Compound  Symmetry  Case  Method  Result
hafnium germanide HfGe2  I4/mmm, #139  -  r2SCAN  density 10.15 g/cm³; mean distance to the nearest neighbour 2.823 Å; lattice constant a 3.414 Å; lattice constant c 9.090 Å; shortest distance from Hf to another atom 2.879 Å
Ru9Rh  P-6m2  -  PBEsol  density 12.62 g/cm³; mean distance to the nearest neighbour 2.622 Å; lattice constant a 2.691 Å; lattice constant c 21.26 Å; mean distance from the Rh site to its 12 nearest neighbours 2.681 Å
niobium tin telluride Nb2SnTe6  C2/m, #12  -  r²SCAN+D3(BJ)  density 7.392 g/cm³; mean distance to the nearest neighbour 2.834 Å; lattice constant a 17.19 Å; lattice constant b 3.680 Å; lattice constant c 8.582 Å; β of the conventional cell 117.6 °
barium calcium iridium oxide Ba3CaIr2O8  P-3m1, #164  -  r2SCAN  density 6.879 g/cm³; mean distance to the nearest neighbour 2.114 Å; lattice constant a 5.814 Å; lattice constant c 7.953 Å; mean distance from the Ir site to its 4 nearest neighbours 1.921 Å
SnMg3SSe3  Cm, #8  -  PBEsol  density 4.505 g/cm³; mean distance to the nearest neighbour 2.702 Å; lattice constant a 13.02 Å; lattice constant b 3.899 Å; lattice constant c 6.799 Å; β of the conventional cell 100.3 °
SbPSe4  P-1, #2  -  HSE06+D3  density 4.444 g/cm³; mean distance to the nearest neighbour 2.371 Å; lattice constant a 5.874 Å; lattice constant b 7.997 Å; lattice constant c 8.302 Å; mean distance from the P site to its 5 nearest neighbours 2.746 Å
Ga3B5N6Sb2  Pm, #6  -  r²SCAN+rVV10  density 4.590 g/cm³; mean distance to the nearest neighbour 1.597 Å; lattice constant a 5.051 Å; lattice constant c 6.844 Å; β of the conventional cell 90.16 °; mean distance from the Ga site to its first shell of neighbours 1.891 Å
rubidium uranium fluoride RbUF6  R-3, #148  -  PBEsol  density 5.047 g/cm³; mean distance to the nearest neighbour 2.185 Å; lattice constant a 7.839 Å; lattice constant c 8.114 Å; mean distance from the Rb site to its 12 nearest neighbours 3.114 Å
cobalt gallium oxide CoGa2O6  Pnnm, #58  magnetic moments reversed on every other (001) plane  r2SCAN  density 5.308 g/cm³; mean distance to the nearest neighbour 1.853 Å
MgCd3O4  P-4m2  -  HSE06  density 5.799 g/cm³; mean distance to the nearest neighbour 2.126 Å; lattice constant a 3.493 Å; lattice constant c 9.989 Å; mean distance from the O site to its 4 nearest neighbours 2.151 Å
Co4In3Ni3  P3m1  -  r2SCAN  density 8.374 g/cm³; mean distance to the nearest neighbour 2.522 Å; lattice constant a 2.802 Å; lattice constant c 22.06 Å; mean distance from the In site to its 12 nearest neighbours 2.994 Å
LiIn2F6  P321  -  r2SCAN  density 4.662 g/cm³; mean distance to the nearest neighbour 2.011 Å; lattice constant a 5.485 Å; lattice constant c 4.793 Å; mean distance from the In site to its 6 nearest neighbours 2.178 Å